First-principles data

compound, symmetry, functional, result
Ni9Pt, "P4/m, #83", DFT-r2SCAN, shear modulus 101 GPa; Young's modulus 264 GPa
Cu15RhB16Se16S16, "P1, #1", r²SCANh, volume 15.5 Å³/atom
Cu4Al4Si7Se10S8, "P1, #1", DFT-r2SCAN, magnetic moment 0.00 μB/atom
BeGeO3(11-26) surface, "R-3c, #167", DFT-r2SCAN, surface energy 1.02 J/m2
Sc3Pb2N2, "R-3m, #166", DFT-r2SCAN, formation energy -1.28 eV/atom
LiTaO2, "P6_3/mmc, #194", G0W0@r²SCAN (with r²SCAN's spin-orbit coupling added), theoretical least direct gap by G0W0 with spin-orbit coupling 2.62 eV; theoretical excess of the least direct gap over the band gap by G0W0 with spin-orbit coupling 0.00 eV
half-Heusler ScNiSb, -, r²SCAN+rVV10, density 6.74 g/cm³; energy above competing phases -240 meV/atom; cohesive energy 4.97 eV/atom
Sr2Ag5Sn3, Ibam, DFT-r2SCAN, density 7.14 g/cm³; energy above competing phases 45 meV/atom; cohesive energy 3.09 eV/atom; states at Fermi level 0.36 per eV per atom